Within HSE06 hybrid DFT, a neutral K-on-Rb antisite (site 2 of 2) in Rb4KI5 [Immm] (30-atom cell, from the pure elements) is found to have a formation energy of 0.0 eV.
A neutral I vacancy (5-fold site) in Li₂MgI₄ [No. 65] (42-atom cell, chemical potentials of the pure elements) was studied in MS-B86bl (remark: doubtful: it includes the strain energy of another functional's geometry), where its formation energy equals 3.1 eV.
Within HSE06 hybrid DFT, neutral H in an interstitial position in Tl₂PtCl₅Br [No. 107] (36-atom cell, chemical potentials of the pure elements) is found to have a formation energy of 0.4 eV.
A neutral H interstitial in rock-salt ZrN [Fm-3m] (32-atom cell, N-rich) was studied in DFT (PBEsol), where its formation energy equals 1.3 eV.